r²SCAN run on Ba6SrHf(BO3)6 (space group R-3), interstitial O finished: binding energy Eb of one inserted O atom = -0.99 eV, V(host + one O atom) − V(host) = 13.8 Å³, change in the cell's net magnetic moment due to a single oxygen interstitial = 0.00 μ_B
r²SCAN+U run on rocksalt chromium mononitride, oxygen interstitial defect finished: binding energy Eb of one inserted O atom = -1.48 eV, V(host + one O atom) − V(host) = 10.7 Å³, change in the cell's net magnetic moment due to a single oxygen interstitial = 0.00 μ_B
r²SCAN run on Ti6N (space group P-31m), interstitial O finished: binding energy Eb of one inserted O atom = 6.16 eV, V(host + one O atom) − V(host) = 2.0 Å³, change in the cell's net magnetic moment due to a single oxygen interstitial = 0.00 μ_B
r²SCAN run on As₈Pr₃Th₅ (space group #166), oxygen interstitial defect (remark: sensitive to the k-mesh) finished: binding energy Eb of one inserted O atom = 4.06 eV
r²SCAN run on Ge₄Hf₅ (space group #62), oxygen interstitial defect finished: binding energy Eb of one inserted O atom = 3.18 eV, V(host + one O atom) − V(host) = 7.5 Å³, change in the cell's net magnetic moment due to a single oxygen interstitial = 0.00 μ_B
r²SCAN run on C₂HfZr₂ (space group #15), oxygen interstitial defect finished: binding energy Eb of one inserted O atom = 6.19 eV, V(host + one O atom) − V(host) = -2.8 Å³, change in the cell's net magnetic moment due to a single oxygen interstitial = 0.00 μ_B
r²SCAN+U run on Ba2FeUO6 (space group Fm-3m), interstitial O finished: binding energy Eb of one inserted O atom = -1.10 eV, V(host + one O atom) − V(host) = 9.3 Å³, change in the cell's net magnetic moment due to a single oxygen interstitial = 0.00 μ_B, abs(ΔV) for one added O atom = 9.35 Å³
GGA-PBEsol run on NiPSc (space group #62), oxygen interstitial defect finished: binding energy Eb of one inserted O atom = 1.41 eV, V(host + one O atom) − V(host) = 9.2 Å³, change in the cell's net magnetic moment due to a single oxygen interstitial = 0.00 μ_B
r²SCAN run on Hf2CuAs (space group P21/m), interstitial O finished: binding energy Eb of one inserted O atom = 4.08 eV, V(host + one O atom) − V(host) = 6.2 Å³, change in the cell's net magnetic moment due to a single oxygen interstitial = 0.00 μ_B
r²SCAN+U run on Co2Te3O8 (space group C2/c), interstitial O finished: binding energy Eb of one inserted O atom = 0.11 eV, V(host + one O atom) − V(host) = -6.9 Å³, change in the cell's net magnetic moment due to a single oxygen interstitial = 0.00 μ_B, abs(ΔV) for one added O atom = 6.91 Å³
r²SCAN run on perovskite gadolinium orthogallate, oxygen self-interstitial finished: binding energy Eb of one inserted O atom = -1.96 eV, V(host + one O atom) − V(host) = 11.1 Å³, change in the cell's net magnetic moment due to a single oxygen interstitial = 0.00 μ_B
r²SCAN run on GdO₂Sc (space group #166), oxygen self-interstitial (remark: may include the filling of a band) finished: binding energy Eb of one inserted O atom = 5.96 eV
r²SCAN run on GaHf₅Sb₃ (space group #193), oxygen interstitial defect finished: binding energy Eb of one inserted O atom = 2.67 eV, V(host + one O atom) − V(host) = 16.3 Å³, change in the cell's net magnetic moment due to a single oxygen interstitial = 0.00 μ_B
r²SCAN run on Ti3RhN (space group Cmcm), interstitial O finished: binding energy Eb of one inserted O atom = 3.35 eV, V(host + one O atom) − V(host) = 5.5 Å³, change in the cell's net magnetic moment due to a single oxygen interstitial = 0.00 μ_B
r²SCAN run on BiIn3Te2 (space group I4/mmm), interstitial O finished: binding energy Eb of one inserted O atom = 1.43 eV, V(host + one O atom) − V(host) = 11.3 Å³, change in the cell's net magnetic moment due to a single oxygen interstitial = 0.00 μ_B
r²SCAN run on Pt₃Sb₄Sn₂ (space group #6), oxygen interstitial defect finished: binding energy Eb of one inserted O atom = 1.01 eV, V(host + one O atom) − V(host) = 9.6 Å³, change in the cell's net magnetic moment due to a single oxygen interstitial = 0.00 μ_B
r²SCAN run on Co6Al19 (space group C2/m), interstitial O finished: binding energy Eb of one inserted O atom = 3.33 eV, V(host + one O atom) − V(host) = 4.3 Å³, change in the cell's net magnetic moment due to a single oxygen interstitial = 0.00 μ_B
r²SCAN run on Pd6Ag3Te (space group P21/m), interstitial O finished: binding energy Eb of one inserted O atom = -0.47 eV, V(host + one O atom) − V(host) = 10.9 Å³, change in the cell's net magnetic moment due to a single oxygen interstitial = 0.00 μ_B
r²SCAN run on GaHf₅Sn₃ (space group #193), oxygen interstitial defect finished: binding energy Eb of one inserted O atom = 2.79 eV, V(host + one O atom) − V(host) = 12.3 Å³, change in the cell's net magnetic moment due to a single oxygen interstitial = 0.00 μ_B
r²SCAN run on C₅Hf₆ (space group #12), oxygen interstitial defect finished: binding energy Eb of one inserted O atom = 5.76 eV, V(host + one O atom) − V(host) = -2.0 Å³, change in the cell's net magnetic moment due to a single oxygen interstitial = 0.00 μ_B
r²SCAN run on Ta₆V₇ (space group #166), oxygen interstitial defect finished: binding energy Eb of one inserted O atom = 3.38 eV, V(host + one O atom) − V(host) = 8.1 Å³, change in the cell's net magnetic moment due to a single oxygen interstitial = 0.00 μ_B
r²SCAN+U run on Fe2B2O5 (space group P-1), interstitial O finished: binding energy Eb of one inserted O atom = 1.48 eV, V(host + one O atom) − V(host) = -6.6 Å³, change in the cell's net magnetic moment due to a single oxygen interstitial = 2 μ_B
r²SCAN run on Cr₅N₆ (space group #193), oxygen interstitial defect finished: binding energy Eb of one inserted O atom = -0.99 eV, V(host + one O atom) − V(host) = 9.0 Å³, change in the cell's net magnetic moment due to a single oxygen interstitial = 0.00 μ_B
r²SCAN run on CoNi7Si8 (space group P-1), interstitial O finished: binding energy Eb of one inserted O atom = 0.14 eV, V(host + one O atom) − V(host) = 11.8 Å³, change in the cell's net magnetic moment due to a single oxygen interstitial = 0.00 μ_B